DFT results

the gas-phase protolysis TiH2CpCl + H2 → TiH3Cp + HCl; ωB97X-D3(BJ); d(Ti-Cl) for the reacting bond of reactant 1: 2.20 Å; Mayer bond order of the reacting Ti-Cl bond in the first reactant: 1.08; Hirshfeld charge q_Ti in reactant 1: 0.34 e; bond length r(H–H) for the reacting bond of reactant 2: 0.76 Å; Mayer bond order of the reactive hydrogen–hydrogen bond in reactant 2: 1.00